crystal  space group  theory  remark  energy relative to the P-3m1 order with 0% unlike pairs [meV/atom]
TiTaAlC  P-6m2  WC  doubtful: it includes the strain energy of another functional's geometry  4.373